r2SCAN run on Cl interstitial in amorphous In-Ga-Zn-O (In:Ga:Zn = 2:2:1), charge -1, as a chloride ion, with Cl bonded to Ga at 2.48 Å, In at 2.61 Å, In at 2.95 Å (remark: a learned potential made the glass) finished: highest harmonic wavenumber of the defect's atoms, with the host held = 247 cm-1, Bader charge of that Cl = -0.67 e
r2SCAN+rVV10 on rescaled r2SCAN geometries run on MoN (space group Pnma, #62), H_i diffusion (remark: not checked against measurements) finished: migration barrier for diffusion in three dimensions (without zero-point energy) = 0.64 eV, migration barrier for diffusion in three dimensions (with zero-point energy from r2SCAN) = 0.67 eV
PBE0-D3(BJ) run on the gas-phase reaction MoOF4 → MoOF3 + F finished: Mo-F distance to the leaving ligand in the reactant = 1.833 Å, total Wiberg-Mayer bond order to the leaving ligand = 0.76, relaxed force constant of the bond that breaks = 451 N/m, Bader charge on the leaving ligand in the reactant = -0.59 e, electronic dissociation energy to unrelaxed fragments = 498 kJ/mol
rev-vdW-DF2//r2SCAN+rVV10 run on Y2O3(111) (bixbyite, Ia-3, fluorinated surface, 3.1 F/nm²), reaction Y(acac)3* → Y vacancy + Y(acac)3(g) at a top Y atom (originally bonded to 3 O and 3 F), surface unit cell of 1.94 nm² (remark: not checked against measurements; a state may be metastable) finished: desorption energy of the etch product = 5.37 eV
transition-state theory on r2SCAN+rVV10 run on α-cristobalite SiO2(101) with 4.9 single silanols per nm², reaction O-Zr(C5H5)(NMe2)2* + O3 → O-Zr(C5H5)(NMe2)(NMeCH2-OOOH)* (oxidant's insertion; following O-H* + ZrCp(NMe2)3 → O-Zr(C5H5)(NMe2)2* + HNMe2; the grafted Zr is bonded to one O of the surface), 1.63 nm² cell (remark: not checked against measurements; a lower path may exist; an electron probably moves on adsorption; one determinant describes ozone poorly; the surface has already gained unpaired spins) finished: log10 of the rate constant of crossing the barrier in s⁻¹ (from the adsorbed state, 100 °C) = 6.5, log10 of the rate constant of crossing the barrier in s⁻¹ (from the adsorbed state, 200 °C) = 7.7, log10 of the rate constant of crossing the barrier in s⁻¹ (from the adsorbed state, 300 °C) = 8.4, log10 of the rate constant of crossing the barrier in s⁻¹ (from the adsorbed state, 400 °C) = 9.0
ωB97M-V//ωB97X-D3(BJ) run on gas-phase reaction HfCpCl3 + Si(OH)2(OSiH3)2 → Hf(OSi(OH)(OSiH3)2)CpCl2 + HCl, second reactant: a molecular model of a geminal silanol; surface modeled: silica (remark: not checked against measurements) finished: activation enthalpy at 298 K (from separated reactants, singlet path) = -9.8 kJ/mol
r2SCAN with semicore states run on low-density amorphous InGaZnO4 (4.75 g/cm³), O atom (bonded to 2 Ga and 1 Zn at 1.82 to 2.01 Å) (the higher in coupling of 2 such), sample 2, generated by quenching, no defect introduced (remark: such values missed their lab check; a learned potential made the glass) finished: quadrupole coupling C_Q of ¹⁷O = 5.87 MHz
HSE06-D3(BJ) on r2SCAN+rVV10 geometries run on parallel bilayer of Bi2Se3 on InSe midway between AbbA BcAbC and AbbA CaBcA stacking, stacking listed bottom to top, anions in uppercase, layers strained to a common in-plane lattice constant (remark: not checked against measurements; sensitive to the layer spacing, which this method didn't relax) finished: energy relative to AbbA BcAbC stacking = 32.66 meV per unit cell